Pd<sub>4</sub>AuB [No. 15], (20-1)-oriented surface | r2SCAN | work function: 5.17 eV
D019 MoRh<sub>3</sub>, (0001)-oriented surface | r2SCAN | work function: 5.19 eV
SrAuIn<sub>2</sub> [No. 63], (130)-oriented surface | r2SCAN | work function: 3.37 eV
Pd<sub>2</sub>AuHg [No. 225], (211)-oriented surface | r2SCAN | work function: 4.79 eV
BaZnGa3 [I4mm], (110) surface | r2SCAN | work function: 3.05 eV
MgCoGe<sub>2</sub> [No. 63], (001)-oriented surface, treated as non-magnetic | r2SCAN | work function: 4.13 eV
L10 CrPt [P4/mmm], (100) surface | r2SCAN | work function: 4.36 eV
Fe<sub>4</sub>Pd<sub>5</sub> [No. 139], (211)-oriented surface | r2SCAN | work function: 4.43 eV
Hf<sub>5</sub>NiSn<sub>3</sub> [No. 193], (21-30)-oriented surface, treated as non-magnetic | PBEsol | work function: 4.28 eV
LaPd<sub>2</sub>Cu [No. 62], (100)-oriented surface | r2SCAN | work function: 2.52 eV
AgSbTe2 [R-3m], (10-14) surface | PBEsol | work function: 4.31 eV
Lu<sub>3</sub>Pd [No. 62], (011)-oriented surface | r2SCAN | work function: 3.34 eV
L12 scandium trialuminide [No. 221], (110)-oriented surface | r²SCAN+rVV10 | work function: 4.05 eV
BaSn<sub>2</sub> [No. 164], (10-11)-oriented surface | r²SCAN+rVV10 | work function: 3.46 eV
PrIr₂Zn₄ [P4₂/mnm], (100)-oriented surface | r2SCAN | work function: 2.96 eV
maslovite (BiPtTe), (201)-oriented surface | RPBE | work function: 4.44 eV
Hf4GaN2 [Cmcm], (023) surface | r2SCAN | work function: 3.55 eV
Ni<sub>3</sub>Ge<sub>4</sub> [No. 12], (310)-oriented surface, treated as non-magnetic | r2SCAN | work function: 4.57 eV
LaMgNi2 [Pnma], (012) surface, no spin | r2SCAN | work function: 2.60 eV
Mg<sub>8</sub>In [No. 139], (301)-oriented surface | r2SCAN | work function: 3.88 eV
Co<sub>14</sub>Ni [No. 136], (110)-oriented surface | r2SCAN | work function: 4.67 eV
TaNb<sub>6</sub>Sb [No. 200], (210)-oriented surface | PBEsol | work function: 3.94 eV
CaNiGe<sub>2</sub> [No. 63], (131)-oriented surface, treated as non-magnetic | PBEsol | work function: 4.02 eV
FeAs<sub>3</sub>O<sub>9</sub> [No. 9], (010)-oriented surface | r²SCAN+U | work function: 7.83 eV